We ran optB86b-vdW+U on orthorhombic BiGa<sub>2</sub>MnO<sub>8</sub> (space group Cmmm) (cell parameters taken from MnGa<sub>2</sub>SbO<sub>8</sub>) and found that its total magnetic moment per atom is 0.17 μB per atom.

We ran rev-vdW-DF2 on rhombohedral MoVS<sub>2</sub>Se<sub>2</sub> (space group R3m) ((0001) biaxial strain, ε<sub>∥</sub> = -2.4%, ε<sub>⊥</sub> = 0) and found that its total magnetic moment per atom is 0.12 μB per atom.

We ran DFT-PBEsol on Pb2CrReO6 (space group Fm-3m) (remark: doubtful) and found that its total magnetic moment per atom is 0.10 μB per atom.

When MnGaNO (space group Pca21) is calculated with LDA+U (remark: not the ground state), the total magnetic moment per atom is 1.25 μB per atom.

When Co3Ag2Cu2 (space group Cm) (at 5 GPa) is calculated with DFT-r2SCAN, the total magnetic moment per atom is 0.78 μB per atom.

When trigonal Sn<sub>2</sub>FeBa<sub>3</sub>O<sub>9</sub> (space group P-3m1) (+0.8% [11-20] uniaxial strain) is calculated with DFT-PBEsol, the total magnetic moment per atom is 0.27 μB per atom.

When tetragonal RuCaBa<sub>2</sub>Se<sub>6</sub> (space group I4/m) is calculated with DFT (LDA), the total magnetic moment per atom is 0.04 μB per atom.

When tetragonal ZnCo<sub>2</sub>Lu<sub>3</sub> (space group P4/mmm) is calculated with DFT-HSE06, the total magnetic moment per atom is 0.20 μB per atom.

We ran DFT (LDA) on tetragonal CoIr<sub>3</sub> (space group I4/mmm) (-2% [001] uniaxial strain) and found that its total magnetic moment per atom is 0.00 μB per atom.

We ran LAK on Cr3Sn (space group Pm-3n) (on the lattice of Cr3Al) and found that its total magnetic moment per atom is 0.00 μB per atom.

When trigonal HgMn<sub>5</sub>Se<sub>3</sub>Te<sub>3</sub> (space group P3m1) is calculated with TM, the total magnetic moment per atom is 2.07 μB per atom.

Measurements on MnSi (P213) find a saturation moment per atom of 0.2 μB (B20, spontaneous moment per Mn; helimagnetic in zero field). When B20 manganese silicide (space group P2<sub>1</sub>3) is calculated with PBEsol+SOC, the total magnetic moment per atom is 0.49 μB per atom.

We ran PBE+U on orthorhombic Hf<sub>2</sub>Eu<sub>3</sub>S<sub>7</sub> (space group Cccm) and found that its total magnetic moment per atom is 1.75 μB per atom.

We ran rSCAN on tetragonal PbFeGe (space group P4<sub>2</sub>/mcm) and found that its total magnetic moment per atom is 0.87 μB per atom.

When monoclinic CdAu<sub>3</sub>Mn (space group P2<sub>1</sub>/m) is calculated with DFT-PBEsol, the total magnetic moment per atom is 0.82 μB per atom.

We ran DFT-HSE06 on trigonal CuMnLi<sub>14</sub>O<sub>9</sub> (space group P3) (+1% biaxial strain parallel to (0001)) and found that its total magnetic moment per atom is 0.24 μB per atom.

We ran DFT-HSE06 on MnZnF4 (space group P1) (remark: not the ground state) and found that its total magnetic moment per atom is 0.83 μB per atom.

We ran TM on tetragonal In<sub>5</sub>ReCe (space group P4/mmm) and found that its total magnetic moment per atom is 0.14 μB per atom.

When orthorhombic CrFI<sub>2</sub> (space group Immm) is calculated with DFT-HSE06, the total magnetic moment per atom is 0.75 μB per atom.

We ran DFT-HSE06 on tetragonal Al<sub>2</sub>PtZn<sub>2</sub>IrMn<sub>2</sub> (space group P-4m2) and found that its total magnetic moment per atom is 1.02 μB per atom.

We ran DFT-r2SCAN on tetragonal Pd<sub>9</sub>FeTi<sub>2</sub> (space group P4/mmm) (+3% [001]/[100] shear strain) and found that its total magnetic moment per atom is 0.38 μB per atom.

When monoclinic VMgF<sub>6</sub> (space group C2/m) (+1% biaxial strain parallel to (100)) is calculated with DFT-r2SCAN, the total magnetic moment per atom is 0.12 μB per atom.

We ran DFT-PBEsol on MgV2O4 (space group R3m) (remark: not the ground state) and found that its total magnetic moment per atom is 0.41 μB per atom.

When tetragonal MnCuRbTe<sub>2</sub> (space group I-4m2) is calculated with HSE12s, the total magnetic moment per atom is 1.00 μB per atom.

When tetragonal Al<sub>2</sub>MnTa (space group P4/mmm) (cell parameters taken from VMnAl<sub>2</sub>) is calculated with HSEsol, the total magnetic moment per atom is 0.81 μB per atom.

We ran DFT-PBEsol on diaboleite (H<sub>4</sub>Pb<sub>2</sub>CuO<sub>4</sub>Cl<sub>2</sub>) and found that its total magnetic moment per atom is 0.08 μB per atom.

When monoclinic silver chromium thiophosphate (AgCrP<sub>2</sub>S<sub>6</sub>) (space group P2/c) (+2.4% [001] uniaxial strain) is calculated with MS0 (remark: not the ground state), the total magnetic moment per atom is 0.30 μB per atom.

When Co3Cu3Sn2 (space group Pmmm) (+2% uniaxial strain along [010]) is calculated with BLYP, the total magnetic moment per atom is 0.16 μB per atom.

We ran mBEEF on orthorhombic RhFeZr<sub>2</sub> (space group Cmmm) and found that its total magnetic moment per atom is 0.22 μB per atom.

We ran DFT-r2SCAN on CoNiPd4 (space group Amm2) (on the lattice of IrNiPd4) and found that its total magnetic moment per atom is 0.71 μB per atom.

We ran DFT-HSE06 on trigonal ZnMnCaF<sub>6</sub> (space group P312) and found that its total magnetic moment per atom is 0.56 μB per atom.

When tetragonal GaFe<sub>6</sub>Ge (space group P4/mmm) (+3% biaxial strain parallel to (001)) is calculated with DFT-PBEsol, the total magnetic moment per atom is 1.67 μB per atom.